compound	space group	system	theory	remark	result
BiSiTe3	R-3	(01-15) surface, ending in Te over Te, Bi, Si and Te	r²SCAN+rVV10	-	surface energy γ 0.34 J m⁻²
InAsS(001) surface	P21/m, monoclinic	S termination above In	r²SCAN+rVV10	-	surface energy γ 0.60 J m⁻²
La3Mo4O16F	P-1, triclinic	substitutional Mg on the La site, 2i site at (0.22, 0.72, 0.38), under the growth conditions most favorable for the defect	r²SCAN with HSE06 band edges	further charges may be stable	formation energy (charge 0, Fermi level at VBM) 3.00 eV; formation energy (charge -1, Fermi level at VBM) 4.28 eV
YNiAl(0001) surface	P-62m, hexagonal	Ni2Al3 termination above Y3Ni	r2SCAN	-	vacuum work function 4.31 eV
Ca2Si5N8(110) surface	Cc, monoclinic	SiN (out of SiN2) termination above N, from the bulk band edges	r2SCAN	-	VBM depth below vacuum 5.49 eV
antipolar orthorhombic zirconium dioxide	-	-	r2SCAN	-	first-neighbor distance r(Zr–O) 2.05 Å
lithium hexafluoroniobate (LiNbF6)	R-3, rhombohedral	(2-1-16) surface, half a plane of F termination above F, 2 F, LiNb, half a plane of F and F, from the bulk band edges	HSE06	-	VBM depth below vacuum 12.05 eV
ferroelectric lithium niobate	R3c, rhombohedral	substitutional In on the Li site	HSE06	further charges may be stable	photoluminescence linewidth at 300 K for recombination of a valence-band hole with the defect in charge state +1 0.45 eV
Sr2ZnSbP	P21/m, monoclinic	Sr vacancy defect, crystallographic site 2e at (0.19, 0.25, 0.4), synthesis conditions most favoring the defect	r²SCAN+rVV10 with HSE06 band edges	further charges may be stable	midgap formation energy 2.23 eV
β-lanthanum scandium borate(11-23) surface	-	O termination above 2 O and B, from the bulk band edges	r2SCAN	-	VBM depth below vacuum 6.49 eV
Cu2InAlS4(100) surface	I-42m, tetragonal	2 S termination above Cu2InAl, from the bulk band edges	r2SCAN	-	E_vac − E_CBM 3.80 eV
MgZnSe2	I-42d, tetragonal	Zn-on-Se antisite defect	DD-RSH-CAM	further charges may be stable	ε(2+/4+) − Ev 0.76 eV; Ec − ε(2+/4+) 3.08 eV; ε(+/2+) − Ev 2.31 eV; Ec − ε(+/2+) 1.53 eV; ε(0/+) − Ev 2.43 eV; Ec − ε(0/+) 1.41 eV
YTa3N6	P21/m, monoclinic	Y vacancy defect, in equilibrium with the host's decomposition products	r²SCAN with HSE06 band edges	further charges may be stable	formation energy (charge +3, Fermi level at VBM) 0.94 eV; formation energy (charge +2, Fermi level at VBM) 2.04 eV; formation energy (charge +1, Fermi level at VBM) 3.03 eV; formation energy (charge 0, Fermi level at VBM) 3.90 eV; formation energy (charge -1, Fermi level at VBM) 4.53 eV; formation energy (charge -3, Fermi level at VBM) 5.17 eV
GeSbTe3	R-3	(10-14) surface, ending in Te over Te, Sb and Ge, from the bulk band edges	r²SCAN+rVV10	-	VBM depth below vacuum 4.81 eV
germanium disulfide (GeS2)	I-42d, tetragonal	S-on-Ge antisite defect	DD-RSH-CAM	-	ε(+/2+) − Ev 0.99 eV; Ec − ε(+/2+) 3.43 eV; ε(0/+) − Ev 1.66 eV; Ec − ε(0/+) 2.77 eV; ε(−/0) − Ev 2.56 eV; Ec − ε(−/0) 1.87 eV
AlCr2Se4(110) surface	Fd-3m, cubic	AlCrSe2 termination above Se	r2SCAN	-	vacuum work function 4.58 eV
β-magnesium sulfate	-	native Mg interstitial	r²SCAN with HSE06 band edges	further charges may be stable	photoluminescence linewidth at 300 K for recombination of a valence-band hole with the defect in charge state 0 0.89 eV
Sc11Nb3O24	P1, triclinic	substitutional Ti on the Nb site, site at 0.1 0.58 0.29, multiplicity 1, Wyckoff letter a	r²SCAN with HSE06 band edges	further charges may be stable	number of unpaired electrons in the +2 charge state 1; number of unpaired electrons in the +1 charge state 0.00; number of unpaired electrons in the -1 charge state 0.00
Ca3InN3(010) surface	Cmcm, orthorhombic	In termination above Ca2N3	r2SCAN	-	mean in-plane tensile surface stress 0.6 N/m
GdBi2O4Cl(001) surface	P4/mmm, tetragonal	half a plane of Cl termination above Bi	r2SCAN	-	surface energy γ 0.38 J m⁻²
silver ditungstate (Ag2W2O7)	P-1, triclinic	neutral W vacancy defect, Wyckoff position 2i (0.23, 0.79, 0.05), W-rich limit	r2SCAN	-	unrelaxed E_form 17.40 eV; variation of the total magnetic moment 2 μ_B
alpha-diniobium carbide	Pnma, orthorhombic	dilute Bi impurity	r2SCAN	it replaces Nb; with a chemical potential of -0.29 eV for the replaced atom	impurity solution energy relative to its pure element 4.00 eV
CuAu-ordered GaAlN2	-	N-on-Ga antisite defect	r²SCAN with HSE06 band edges	-	Ec − ε(2−/−) 0.24 eV
CdZn2S3	Cc	interstitial H, in the growth that favours it most	r²SCAN with HSE06 band edges	-	formation energy (charge +1, Fermi level at VBM) 0.31 eV; formation energy (charge 0, Fermi level at VBM) 2.91 eV; formation energy (charge -1, Fermi level at VBM) 4.36 eV